Within PBEsol on r²SCAN+rVV10 geometries, rutile TiO2 with 2 Al for Ti and 1 O vacancy in 16 formula units (lowest arrangement found, (101) film at +2% biaxial strain, space group P1, the ideal rutile cell's axes) (remark: not checked against measurements; the rutile cell can't hold a distortion that may lower it; for one orientation of the dopants) is found to have an average Born effective charge of O along the a axis of -2.63 e, a mean Born charge of oxygen in the b direction of -2.66 e and a mean O Born charge Z* parallel to the c axis of -3.38 e.
perovskite BaTiO3 ((001) film at -2% biaxial strain, space group P4mm, pseudocubic axes a ≤ b) was studied in PBEsol on r²SCAN+rVV10 geometries (remark: not checked against measurements), where its average Born effective charge of O along the a axis equals -3.24 e, its mean Born charge of oxygen in the b direction equals -3.24 e and its mean O Born charge Z* parallel to the c axis equals -2.69 e.
Within PBEsol on r²SCAN+rVV10 geometries, the perovskite polymorph of CaZrO₃ ((001) film at +1% biaxial strain, space group P21/m, pseudocubic axes a ≤ b) (remark: not checked against measurements) is found to have an average Born effective charge of O along the a axis of -2.76 e, a mean Born charge of oxygen in the b direction of -2.69 e and a mean O Born charge Z* parallel to the c axis of -2.78 e.
a (110) superlattice of rutile TiO2 and SnO2 (2 and 1 cation planes in turn, stress-free, space group P2/m, the ideal rutile cell's axes a ≤ b) was studied in PBEsol on r²SCAN+rVV10 geometries (remark: not checked against measurements; the rutile cell can't hold a distortion that may lower it), where its average Born effective charge of O along the a axis equals -2.56 e, its mean Born charge of oxygen in the b direction equals -2.52 e and its mean O Born charge Z* parallel to the c axis equals -3.17 e.
Within PBEsol on r²SCAN+rVV10 geometries, a (001) superlattice composed of the perovskites SrTiO₃ and LaAlO₃ (2 and 2 cation planes in turn, stress-free, space group P4bm, pseudocubic axes a ≤ b) (remark: not checked against measurements) is found to have an average Born effective charge of O along the a axis of -2.80 e, a mean Born charge of oxygen in the b direction of -2.80 e and a mean O Born charge Z* parallel to the c axis of -2.65 e.
Within PBEsol on r²SCAN+rVV10 geometries, NaCl-type MgO with 4 Be substituted for Mg per 16 formula units (one quasi-random cell, (111) film clamped to the lattice of NbN, space group P1, pseudocubic axes a ≤ b ≤ c) (remark: not checked against measurements; the rock-salt cell is probably only metastable; the rock-salt cell is far from its ideal form; for one orientation of the dopants) is found to have an average Born effective charge of O along the a axis of -1.81 e, a mean Born charge of oxygen in the b direction of -1.82 e and a mean O Born charge Z* parallel to the c axis of -1.95 e.
Within PBEsol on r²SCAN+rVV10 geometries, NaCl-type MgO with 2 Be substituted for Mg per 16 formula units (one quasi-random cell, (111) film clamped to the lattice of VN, space group P1, pseudocubic axes a ≤ b ≤ c) (remark: not checked against measurements) is found to have an average Born effective charge of O along the a axis of -1.96 e, a mean Born charge of oxygen in the b direction of -1.96 e and a mean O Born charge Z* parallel to the c axis of -1.96 e.
Within PBEsol on r²SCAN+rVV10 geometries, rutile TiO₂ with 1 Ti replaced by Mg and 1 oxygen vacancy in a supercell of 8 formula units (lowest arrangement found, (101) film clamped to the lattice of RuO2, space group P1, the ideal rutile cell's axes) (remark: not checked against measurements; for one orientation of the dopants) is found to have an average Born effective charge of O along the a axis of -2.82 e, a mean Born charge of oxygen in the b direction of -2.72 e and a mean O Born charge Z* parallel to the c axis of -3.15 e.
Within PBEsol on r²SCAN+rVV10 geometries, Zr-substituted anatase TiO₂ (1 Zr on Ti sites per 8 formula units) ((101) film at 0% biaxial strain, space group P-42m, the ideal anatase cell's axes) (remark: not checked against measurements) is found to have an average Born effective charge of O along the a axis of -3.21 e, a mean Born charge of oxygen in the b direction of -3.21 e and a mean O Born charge Z* parallel to the c axis of -2.80 e.
Ga-doped rutile TiO₂ (3 Ga on Ti sites and 1 on interstitial sites per 12 f.u.) (lowest arrangement found, stress-free, space group P1, the ideal rutile cell's axes a ≤ b) was studied in PBEsol on r²SCAN+rVV10 geometries (remark: not checked against measurements; the rutile cell can't hold a distortion that may lower it), where its average Born effective charge of O along the a axis equals -2.59 e, its mean Born charge of oxygen in the b direction equals -2.63 e and its mean O Born charge Z* parallel to the c axis equals -3.13 e.
Within PBEsol on r²SCAN+rVV10 geometries, an anatase TiO₂ supercell of 16 formula units with 1 Ca substituting for Ti and 2 F for O (lowest arrangement found, stress-free, space group P-4m2, the ideal anatase cell's axes a ≤ b) (remark: not checked against measurements) is found to have an average Born effective charge of O along the a axis of -3.09 e, a mean Born charge of oxygen in the b direction of -3.09 e, a mean O Born charge Z* parallel to the c axis of -2.83 e, an average Born effective charge of F along the a axis of -2.15 e, a mean Born charge of fluorine in the b direction of -2.15 e and a mean F Born charge Z* parallel to the c axis of -0.92 e.
Within PBEsol on r²SCAN+rVV10 geometries, rutile-structured TiO₂ with Al-for-Ti and F-for-O substitutions (1 and 1, respectively, per 8-f.u. supercell) (lowest arrangement found, (110) film clamped to the lattice of SnO2, space group P1, the ideal rutile cell's axes a ≤ b) (remark: not checked against measurements) is found to have an average Born effective charge of O along the a axis of -2.69 e, a mean Born charge of oxygen in the b direction of -2.62 e, a mean O Born charge Z* parallel to the c axis of -2.69 e, an average Born effective charge of F along the a axis of -1.60 e, a mean Born charge of fluorine in the b direction of -1.65 e and a mean F Born charge Z* parallel to the c axis of -1.43 e.